compound, space group, case, experiment, theory, remark, result
monoclinic SnSSe, Cm, "two-dimensional crystal, 2-layer slab", -, PET-MAD-S 1.6+D3(BJ) (machine-learned potential), -, cleavage energy E_cl 0.30 J/m^2
trigonal SiH, P3̄m1, "two-dimensional crystal, 3-layer slab", -, r2SCAN+D3(BJ), -, cleavage energy E_cl 0.17 J/m^2
As₂Se₃, -, "neutral Se-site vacancy (site 1 of 3) in a sheet, 30-atom host supercell", -, PBE0@PBE, -, computed widest band gap in the vicinity of the Fermi level 2.228 eV; computed energy of the lowest unoccupied state relative to the highest occupied state 2.228 eV
L10 AgPd, -, -, -, WC+SOC, -, computed energy band gap 0.00 eV
monoclinic ordered Sn₀.₅Ge₀.₅O₂, P2₁/c, -, -, PBE, -, E_form -1.47 eV atom⁻¹
monoclinic ordered Sn₀.₅Ge₀.₅Bi₂Te₄, C2/m, "two-dimensional crystal, 2-layer slab", -, vdW-DF-cx, -, E_vac − E_VBM 5.04 eV
monoclinic TaWSi₄, C2/m, "neutral W-site vacancy, 36-atom host supercell", -, PBE, -, "avg. 1NN radial relaxation around the defect (+ outward, − inward) -0.050 Å; maximum atomic displacement in the host lattice 0.105 Å"
hexagonal Ti₂PbC, P6₃/mmc, "Mg atom occupying a Ti lattice site, on 1 of 16 sublattice sites", -, LDA, doubtful: it includes the strain energy of another functional's geometry, ΔE_sub 1.80 eV
orthorhombic PdAuSn₈, C222, "(100) face, 6.6 Å thick", -, PBE, -, E_vac − E_F 3.93 eV
rhombohedral ScInAlGaO₆, R3, -, -, PBEsol, -, V/N 10.4 Å^3/atom
HfSSe, P3m1, "sheet, 5 layers", -, HSE06@PBE, doubtful, E_vac − E_VBM 6.16 eV
trigonal ordered Mg₀.₅Zn₀.₅O, P3m1, "Ag atom occupying a Mg lattice site (site 3 of 3), dopant: Ag, 16.7%", -, PBEsol+D3(BJ), doubtful, net magnetic moment of the simulation cell (spin only) 0.064 μB; max. atomic spin moment m_s 0.033 μB
corundum-type In2O3, R-3c, "Ge substituting for In, 1 in 12", -, PBEsol, -, a-axis length 5.483 Å; c lattice constant 14.47 Å; average distance from the dopant site to its 6 nearest neighbors 1.979 Å; per-atom volume change ΔV/V_0 -1.173 %
trigonal Te, P3₁21, "(101̄1) face, 9.5 Å thick", "bulk Te (hexagonal, P3121): band gap 0.33 eV", PBE, doubtful: the gap is so narrow that the bands may be crossed or inverted, computed lowest direct bandgap 0.134 eV
rhombohedral GaSbTe₃, R3m, "two-dimensional crystal, 1-layer-thick film", -, PBEsol+D3(BJ), doubtful, E_vac − E_F 4.81 eV
tetragonal TiVC₂, P4/mmm, "(110) face, 12.6 Å thick", -, PBEsol, -, D(E) averaged from about 0.2 eV below to about 0.2 eV above E_F 0.353 states/eV per atom
orthorhombic ordered W₀.₅Mo₀.₅Te₂, Pmmn, "two-dimensional crystal, 1-layer-thick film", -, HSE06@PBE, -, conduction band minimum below the vacuum level 3.26 eV
monoclinic PdNi₃Si₄, P2₁/m, -, -, r2SCAN, -, D(E) averaged from about 0.4 eV below to about 0.4 eV above E_F 0.289 states/eV per atom
GaAl, C2/m, "(100) surface, 18.9 Å film", -, r2SCAN, -, E_vac − E_F 4.15 eV
orthorhombic Si₄CGe₃, Amm2, "neutral Ge self-interstitial, 32-atom host supercell", -, GFN1-xTB (tight binding), -, D(E) averaged from about 0.4 eV below to about 0.4 eV above E_F 0.101 states/eV per atom
tetragonal Cr₂Tl, I4/mmm, "(100) face, 7.6 Å thick", -, PBE, doubtful, D(E) averaged from about 0.2 eV below to about 0.2 eV above E_F 0.866 states/eV per atom
tetragonal ordered Si₀.₅Ge₂.₅N₄, I4̄, "Ga atom occupying a Ge lattice site (site 2 of 2), dopant: Ga, 10%", -, PBE, -, computed widest band gap in the vicinity of the Fermi level 1.891 eV; computed energy of the lowest unoccupied state relative to the highest occupied state 0.000 eV
rutile-type SiO₂, -, "(100) face, 10.5 Å thick", SiO2 (amorphous): ionisation energy 9.4 eV, HSE06@PBE, -, E_vac − E_VBM 9.96 eV
Hf3TiS8, P2/m, "sheet, 1 layer", -, r2SCAN+D3(BJ), -, conduction band minimum below the vacuum level 5.47 eV